DFT results

Formula & Space group & Method & Volume [Å³ per atom] \\
\hline
Si5Ge6C & Pm, #6 & PBEsol & 19.5 \\